[DFT-PBE] AlBiO₃ (space group P4mm, tetragonal) (remark: doubtful: it includes the strain energy of another functional's geometry): E_f = -2.05 eV atom⁻¹
[DFT (LDA)] WIr3O8 (space group P2/m): calculated Eg = 0.00 eV
[PET-MAD-S 1.6 (machine-learned potential)] Cu₅Mo (space group R-3c, rhombohedral), +3% biaxial strain in the (0001) plane: energy relative to the unstrained structure = 21.36 meV per atom, mean in-plane normal stress in the tension-positive convention = 8.262 GPa
[rSCAN] NiCoGeSi (space group Pmmm, orthorhombic): calculated Eg = 0.00 eV
[PET-OMat-S (machine-learned potential)] tantalum nitride (space group P6₃/mmc, hexagonal): Debye temperature ΘD from the average sound velocity = 525.7 K
[PBE+rVV10L] SnPbO₂ (space group Cmc2₁, orthorhombic): me* = 0.27 mₑ
[vdW-DF] CdGe₂Br₆ (space group P-3m1, trigonal): V/N = 31.7 Å3/atom
[DFT-PBE] Cd₆SeSTe₄ (space group P3, trigonal), +1.2% uniaxial strain along [1-100]: me* = 0.06 mₑ